an O vacancy holding one H in amorphous InGaZnO4 of low density (4.75 g/cm³), charge +1, with H bonded to Ga at 1.59 Å, In at 2.33 Å, and 2.60 Å from the nearest O; r2SCAN meta-GGA (remark: a learned potential made the glass; this method's wavenumbers just missed their lab check); ω_max of H (harmonic): 1794 cm-1; net Bader charge of H: -0.45 e